Calculations on GeK₂RbSe₃ (space group C2/m, No. 12) with r2SCAN+rVV10 yield an energy spacing of the two uppermost valence bands of 0.05 eV. With r2SCAN+rVV10, we obtain for C₄H₇ClN₂Na₂O₄S (space group Imma, No. 74) an energy spacing of the two uppermost valence bands of 0.37 eV. Calculations on Ba₃STe₂ (space group Immm, No. 71) with r2SCAN+rVV10 yield an energy spacing of the two uppermost valence bands of 0.00 eV. Calculations on InP₂S₇Tl (space group C2, No. 5) with r2SCAN+rVV10 yield an energy spacing of the two uppermost valence bands of 0.16 eV. With DFT (r2SCAN), we obtain for CsF₃O₂W (space group Imma, No. 74) an energy spacing of the two uppermost valence bands of 0.11 eV. Calculations on F₄K₂OTe (space group Cmcm, No. 63) with DFT (r2SCAN) yield an energy spacing of the two uppermost valence bands of 0.00 eV. With r2SCAN+rVV10, we obtain for F₂H₄N₂Si (space group C2/m, No. 12) an energy spacing of the two uppermost valence bands of 0.28 eV. Calculations on Bi₆Ca₄O₁₃ (space group Amm2, No. 38) with DFT (r2SCAN) yield an energy spacing of the two uppermost valence bands of 0.25 eV. With DFT (r2SCAN), we obtain for BaO₇Si₂Ti (space group C2, No. 5) an energy spacing of the two uppermost valence bands of 0.11 eV. Calculations on Br₆CaKSm (space group P3̄1c, No. 163) with r2SCAN+rVV10 yield an energy spacing of the two uppermost valence bands of 0.00 eV. With DFT (r2SCAN), we obtain for K4TlF5 (space group Immm) an energy spacing of the two uppermost valence bands of 2.12 eV. With DFT (r2SCAN), we obtain for HfLi₄O₆Pd (space group C2, No. 5) an energy spacing of the two uppermost valence bands of 0.12 eV.